Calculated properties

At the ωB97X-D3(BJ) level, the gas-phase abstraction Ru(C2H5)Cp(CO)2 + F → Ru(C2H4)Cp(CO)2 + HF shows a Hirshfeld charge of Ru in the first product of 0.32 e, an interatomic distance R(F-H) of the newly created bond in the second product of 0.93 Å, a Mayer bond order (MBO) of the newly formed F–H bond in the second product of 0.97 and a Hirshfeld charge on F in the second product of -0.22 e.
At the HSE06 (partly with r²SCAN force constants) + T-matrix and Boltzmann transport level, Se substituting for O in bixbyite In2O3 (charge +4, Se relaxed off the site, like an interstitial beside a vacancy, no free-carrier scattering) (remark: the same calculation in r2SCAN missed its lab check on dopants that give free carriers; the defect's scattering is probably a little low) shows a defect concentration for a 10% reduction in lattice thermal conductivity at room temperature of 5.3e+18 per cm³ and a defect concentration for a 50% reduction in lattice thermal conductivity at room temperature of 1e+20 per cm³.
At the RPBE//r²SCAN+rVV10 level, the reaction Al(acnac)2* + F* + Hacnac(g) → Al(acnac)3* + HF(g) (acnac = 4-iminopent-2-en-2-olate) at a top Al atom (originally bonded to 6 F) on sixfold-coordinated site on the α-AlF3 (01-12) surface (1.92 nm² cell) (remark: not checked against measurements; a state may be metastable; crowded by its periodic images) shows a ΔE_rxn for the ligand-uptake step of 2.89 eV.
According to DD-r²SCAN, the complex formed by Zn on a lattice site and Sb on a lattice site in diamond cubic Si (in its lowest form at each charge) has an Ω_rel for q = -1 with E_F at the valence-band maximum of 12.5 Å^3, a relaxation volume for q = -1, E_F at the CBM of 15.2 Å^3, a gradient of formation energy against tensile biaxial strain, (001) plane, charge -1, p-type limit (E_F at VBM) of -98 meV/%, a dE_f/dε for uniaxial stress ∥ [110] (ε > 0 in tension, q = -1, E_F = E_VBM, min. over orientations) of -49 meV/% and a max. dE_f/dε over orientations (uniaxial stress ∥ [110], tensile ε > 0, q = -1, E_F = E_VBM) of -42 meV/%.
At the HSE06 hybrid DFT level, Te substituting for O in α-quartz SiO2 [P3_221, No. 154] (charge +1, spin 1/2, about C1 symmetry, nucleus: O with 2 Si at 1.63 Å, 3.11 Å from the atom with the most spin) shows a smallest-magnitude principal value of the ¹⁷O hyperfine tensor of -22.6 MHz, an intermediate-magnitude principal value of the ¹⁷O hyperfine tensor of -22.7 MHz, a ¹⁷O A-tensor eigenvalue of largest magnitude of -38.0 MHz and a core spin-polarisation contribution to A_iso(¹⁷O) of 3.65 MHz.
At the DFT (PBEsol) level, [1-100](11-25) STGB of hcp Zr (remark: not checked against measurements; the work of separation may be too high; may not be converged; may depend on the cell's size; the boundary is a wide layer) shows a work of separation, W_sep of 3.32 J/m^2.
At the DFT-LDA level, a bilayer of GaSe-type GaInSe2 (Se-Ga-In-Se from the bottom) on GaSe-type GaInSe2 (Se-In-Ga-Se from the bottom) sliding from AbbA BccB to AbbA CaaC stacking (sites lettered from the bottom, anions in capitals) (remark: not checked against measurements) shows an a (constrained to the monolayer lattice constant a_ML) of 3.823 Å, a change in the potential step ΔV = V(vacuum above) − V(vacuum below) of 60.2 mV, a 2D ferroelectric polarization (half the magnitude of the out-of-plane dipole change per area on switching) of 0.267 pC/m, a barrier height along the sliding path of 19.51 meV per unit cell, an interlayer sliding barrier per unit area of 1.541 meV/Å² and a maximum shear stress along the interlayer sliding path of 359 MPa.
According to HSE06 on r²SCAN+rVV10 geometries, GaN in the flat-layer P6_3/mmc-type hexagonal structure (planarity imposed), with Mg on 16.7% and Ge on 16.7% of cation sites (stress-free, one quasi-random Ga32Mg8Ge8N48 cell) (remark: not checked against measurements) has a valence band edge relative to the wurtzite VBM, with levels aligned at the anions of 0.22 eV and a conduction-band offset relative to the wurtzite phase, aligned at the anions of -0.04 eV.
According to HSE06+D3(BJ), interstitial O near the interface of amorphous Al2O3 on monolayer MoS2 (5.5 Å into the amorphous Al2O3 from interface 1, bonded to 2 Al + 1 O at charge +1, bonded to 3 Al at charge -2) (remark: one site in one model; a metastable level; its depth differs with its charge; this method missed its lab check) has an energy separation from the monolayer MoS2 VBM up to the (0/-1) transition level of 1.24 eV, a (0/-1) defect level below E_C of 1L MoS2 of 0.88 eV, a trap energy E_T − E_V for the 0/-1 transition, with respect to the a-Al2O3 valence band of 2.02 eV and a conduction band minimum of amorphous Al2O3 minus the (0/-1) charge transition level of 3.41 eV.
At the r²SCAN+rVV10 level, SrO-terminated tetragonal SrTiO3(001), hydroxylated and reconstructed, with bridging OH (two Sr each) and lattice OH, and Br in place of 0.8 OH per nm² (1.21 nm² cell) shows an initial mean Bader charge of surface Sr later bonded to 1 added Br of 1.63 e, a post-modification mean Bader charge of surface Sr bound to 1 added Br of 1.62 e, a pre-modification average Sr–O back-bond distance (bonds that remain unbroken) at surface Sr sites that bind 1 added Br of 2.613 Å and an average backbond length to O after the modification for surface Sr bound to 1 of the added Br (intact backbonds only) of 2.594 Å.
At the PBEsol on r²SCAN geometries level, Ca diffusion by exchange with a vacancy in cubic Mo3Al [Pm-3n, No. 223] (on Mo's site, paired with a vacancy of Mo) (remark: not checked against measurements) shows an E_b(solute–vacancy), with E_b > 0 for attraction of 1.71 eV.
According to r2SCAN meta-GGA, an O atom (neighbours Ga at 1.85 Å (which has 4 O), Zn at 1.91 Å (4 O), Zn at 2.04 Å (4 O), Zn at 2.09 Å (4 O)) in amorphous gallium-zinc oxide (1:5 Ga:Zn) (defect-free, quenched sample 5) (remark: not checked against measurements; a learned potential made the glass) has an O 1s XPS binding energy shift (initial-state approximation) referenced to the mean of all O sites in the defect-free film of 0.32 eV.
According to r²SCAN+rVV10, the reaction Ge-S + H2 → Ge-H + H-S of one molecule with one Ge-S bond in amorphous-phase GeS2 (at one 2.26 Å bond picked as typical, with the attacked Ge bonded to 4 S, and the leaving S to 2 Ge at an angle of 83° to the bond, in the product) (remark: a learned potential made the glass) has a r(Ge_attacked–S_leaving) of 3.56 Å, a Ge(attacked)–H(attacking, from the molecule) distance of 1.52 Å, an internuclear distance r between the attacking and transferred H atoms of the molecule of 2.14 Å and an interatomic distance between the departing S and the migrating H of 1.35 Å.
According to r2SCAN meta-GGA, Zn substituting for Sn in rutile SnO2 [P4_2/mnm, No. 136] (net spin 2 μB at charge 0 and 1 μB at charge -1) (remark: the same atoms are lower as another defect; such energies were too low in their lab check) has an E_em for electron capture at q = 0 (vertical, if radiative) of 1.25 eV and a vertical valence-band-to-defect transition energy, initial charge 0 of 0.53 eV.
At the transition-state theory with Eckart tunneling on ωB97M-V//ωB97X-D3(BJ) level, SnCl2 + SiH2Cl2 → Sn(SiHCl2)Cl + HCl (silylation, gas phase) (remark: not checked against measurements) shows a log₁₀ reaction probability per collision (100 °C, high-pressure limit) of -24.9, a log₁₀ reaction probability per collision (200 °C, high-pressure limit) of -20.8, a log₁₀ reaction probability per collision (300 °C, high-pressure limit) of -18.0 and a log₁₀ reaction probability per collision (400 °C, high-pressure limit) of -16.1.
At the LDA on r²SCAN+rVV10 geometries level, an unsupported 8-cation-layer Hf0.5Zr0.5O2 (110) slab cleaved from the tetragonal P42/nmc phase (indexed on a 3.6 × 3.6 × 5.2 Å cell, Hf and Zr in alternate planes, with 2 H2O taken up on each face per 26 Å² cell) (remark: the same calculation in r2SCAN+rVV10 missed its lab check; the bare film is only metastable; it may have no barrier to the lower form; only metastable) shows an adsorption energy per H2O relative to the bare film (negative if favorable) of -2.238 eV.
At the harmonic transition-state theory on RPBE//rev-vdW-DF2 level, the decomposition of Si3H8* to SiH3SiH2SiH2* + H* over silicon-terminated tetragonal WSi2(112) with preadsorbed tungsten (18.5 atoms/nm²) (1.24 nm² cell) (remark: an adsorbate has partly split; an adsorbed state may be short-lived; the layer is metastable; no saddle, as the path falls straight to the products; may be too fast, as any rise to the separated fragments isn't counted; a reactant or product has no intact minimum; further bonds break past the saddle) shows a log10 of the reverse reaction rate per site in s⁻¹ at unit coverages and 300 °C of 11.6.
At the r2SCAN meta-GGA level, an O atom (bonded to 3 In and 1 Ga; 3.30 Å from the defect) at an O vacancy (charge 0; the missing O was bonded to 2 In and 2 Ga; nearest metals Ga at 1.6 Å, In at 2.1 Å, Ga at 2.2 Å, In at 2.4 Å and Ga at 3.4 Å) in amorphous indium-gallium oxide (2:1 In:Ga) (remark: such values missed their lab check; a learned potential made the glass; the structure isn't a minimum in HSE06) shows an electric quadrupole coupling constant C_Q of the O-17 nucleus of -2.93 MHz and a quadrupolar asymmetry parameter η_Q of 0.78.
According to r2SCAN meta-GGA, a Zn atom (bonded to 4 O; 3.53 Å from the defect) at two interstitial H from a split H2 (charge 0; as one H on metal and a hydroxyl; the metals nearest to either H are Zn at 1.6 Å, Zn at 2.4 Å, Zn at 2.4 Å, Zn at 2.5 Å and In at 2.6 Å) in amorphous indium-zinc oxide (1:2 In:Zn) (remark: such values missed their lab check; a learned potential made the glass) has an electric quadrupole interaction constant C_Q(⁶⁷Zn) of -26.5 MHz and a quadrupolar asymmetry parameter η_Q of 0.86.
At the DFT-LDA level, a 4-layer stack of GaS in AbbA CaaC AccA CaaC stacking (sites lettered from the bottom, anions in capitals) (remark: not checked against measurements) shows a V_2 − V_1 (mean electrostatic potential at each layer's atoms, layers numbered from the bottom) of 30.1 mV, a V_3 − V_2 (mean electrostatic potential at each layer's atoms, layers numbered from the bottom) of 0.3 mV and a V_4 − V_3 (mean electrostatic potential at each layer's atoms, layers numbered from the bottom) of -6.2 mV.
According to PBEsol ΔSCF on r²SCAN geometries, Lu on Hf's site next to a vacancy of O in monoclinic HfO2 [P21/c] (charge +1, on the O site with 3 Hf at 2.04 to 2.14 Å, atom: Hf with 6 O at 2.02 to 2.15 Å, 2.3 Å from the defect) (remark: such values missed their lab check, which had only other elements; the frozen core may make Hf's shifts 10 to 20% too large) has a Hf 4f binding energy shift with respect to the pristine bulk of 0.41 eV.
According to r2SCAN meta-GGA, an In atom (bonded to 5 O; 2.46 Å from the defect) at interstitial H (charge +1; as a hydroxyl; nearest metals Zn at 2.2 Å, In at 2.5 Å, Zn at 2.5 Å, In at 2.5 Å and In at 2.6 Å) in amorphous indium gallium zinc oxide with an atomic ratio of In:Ga:Zn = 5:1:6 (remark: such values missed their lab check, which had only other elements; a learned potential made the glass) has a quadrupole coupling constant C_Q of ¹¹⁵In of -160 MHz and a quadrupolar asymmetry parameter η_Q of 0.38.
According to DFT-LDA, polar orthorhombic (Pca21) Hf0.5Zr0.5O2 with Ce on 12.5% of the cation sites (clamped to the polar phase's (111) plane at -2% biaxial strain, in its own lowest orientation, one quasi-random Hf14Zr14Ce4O64 cell) (remark: not checked against measurements) has a smallest pseudocubic lattice constant of 5.031 Å, a second-longest pseudocubic lattice parameter of 5.054 Å and a longest pseudocubic lattice constant of 5.177 Å.
At the binary-encounter-Bethe (BEB) theory on G0W0 levels//ωB97X-D3(BJ) level, gaseous BMe2(acac) (name: (acetylacetonato)dimethylborane) (remark: not checked against measurements) shows a rate coefficient for ionization by electron impact (Maxwell–Boltzmann distribution, k_BT_e = 2 eV) of 4.8e-16 m³/s, a rate coefficient for ionization by electron impact (Maxwell–Boltzmann distribution, k_BT_e = 3 eV) of 4.1e-15 m³/s, a rate coefficient for ionization by electron impact (Maxwell–Boltzmann distribution, k_BT_e = 5 eV) of 2.8e-14 m³/s and a rate coefficient for ionization by electron impact (Maxwell–Boltzmann distribution, k_BT_e = 10 eV) of 1.6e-13 m³/s.
According to r²SCAN with half a core hole, an O atom (neighbours In at 2.07 Å (which has 5 O), In at 2.13 Å (6 O), In at 2.14 Å (6 O), In at 2.30 Å (6 O)) in amorphous In-Ga-Zn oxide (In:Ga:Zn = 2:3:1) (defect-free, quenched sample 4, 1 eV broadening, energy scale calibrated to ZnO's measured peak) (remark: not checked against measurements; a learned potential made the glass) has an O K-edge absorption intensity at the top of peak 1 of 4 (as a cross section) of 1.36 Mb, a peak absorption cross section at the oxygen K edge (2nd peak out of 4) of 0.84 Mb, a peak absorption cross section σ_peak at the oxygen K edge (3rd peak out of 4) of 0.88 Mb and an O K-edge NEXAFS peak height (absolute cross section, 4th of 4 peaks) of 0.64 Mb.
At the HSE06 hybrid DFT level, the complex formed by Mg substituting for Al and C substituting for O in alpha-Al2O3 [R-3c, No. 167] (charge 0, spin 1/2, about C1 symmetry, nucleus: Al with 6 O at 1.83 to 1.98 Å, 2.88 Å from the atom with the most spin) (remark: the sign means little, as η is near 1) shows a ²⁷Al C_Q of 3.74 MHz and an electric field gradient asymmetry parameter of 0.95.
At the r2SCAN meta-GGA level, an added In atom in a-Ta40W35Si25 (relaxed from the largest voids, mean over sites) (remark: this method missed its lab check; a learned potential made the glass; some hops end in hardly any well; an estimate, as the glass settled further at some sites; single hops understate the barrier to diffusion) shows a solution energy at the transition state of the lowest-barrier hop (bulk In reference) of 3.72 eV.
According to HSE06 on r²SCAN geometries, an In atom (bonded to 6 O; 3.26 Å from the defect) at interstitial H (charge -1; as a hydroxyl; nearest metals Zn at 2.5 Å, In at 2.7 Å, In at 2.9 Å, In at 2.9 Å and In at 3.1 Å) in amorphous In-Zn oxide (In:Zn = 5:1) (remark: such values missed their lab check, which had only other elements; a learned potential made the glass; it may ionize in a larger cell; metals trap two of the electrons, and in HSE06 such forms are almost never as stable as charge +1; includes a lasting rearrangement of the glass) has a quadrupole coupling constant C_Q of ¹¹⁵In of -225 MHz.
According to ωB97X-D3(BJ), the transition state of the gas-phase protolysis Ir(acac)(cod) + HCOOH → Ir(HCOO)(cod) + Hacac (singlet path; Hacac: acetylacetone (enol), acac: acetylacetonate, cod: 1,5-cyclooctadiene) has a forming H–O bond length of 1.26 Å and a Mayer bond order of the forming H-O bond of 0.44.
According to detailed balance with unit sticking on r²SCAN+rVV10//rev-vdW-DF2, CH3OH(ads) on Ti5Si3(0001) with Si/Ti termination (remark: the same calculation in rev-vdW-DF2 missed its lab check on binding energies; run without spin, with rev-vdW-DF2's change with spin added; the program warned about an electronic state) has a log10 of the desorption rate constant in s⁻¹ at 200 °C of 4.2, a log10 of the desorption rate constant in s⁻¹ at 300 °C of 6.2 and a log10 of the desorption rate constant in s⁻¹ at 400 °C of 7.6.
According to ωB97X-D3(BJ), the gas-phase reaction Ru(dmbd)(CO)2 + C6H5OH → RuH(OC6H5)(dmbd)(CO)2 (second reactant: a molecular model of a phenolic hydroxyl; surface modeled: an oxidised carbon mask, or a resist; dmbd: 2,3-dimethylbutadiene) has a Hirshfeld charge of the ruthenium atom in the product of 0.33 e.
At the transition-state theory with Eckart tunneling on PBE0-D3(BJ)//ωB97X-D3(BJ) level, the gas-phase protolysis Ga(CH3)3 + (CH3)3CNH2 → Ga((CH3)3CNH)(CH3)2 + CH4 (remark: the same calculation in ωB97M-V missed its lab check on rates) shows a log10 of the high-pressure-limit rate constant (cm³ molecule⁻¹ s⁻¹) at 100 °C of -21.9, a log10 of the high-pressure-limit rate constant (cm³ molecule⁻¹ s⁻¹) at 200 °C of -20.6, a log10 of the high-pressure-limit rate constant (cm³ molecule⁻¹ s⁻¹) at 300 °C of -19.6 and a log10 of the high-pressure-limit rate constant (cm³ molecule⁻¹ s⁻¹) at 400 °C of -18.9.